- Mn5B3 [I4/mcm]: r2SCAN+DMFT at 600 K with a fixed double counting, paramagnetic DMFT bandgap E$_g$ in the PM phase 0.0 eV, maximum root-mean-square z component of the instantaneous local moment in DMFT 2.13 μ_B, largest long-time local moment (z component, paramagnetic DMFT) 0.90 μ_B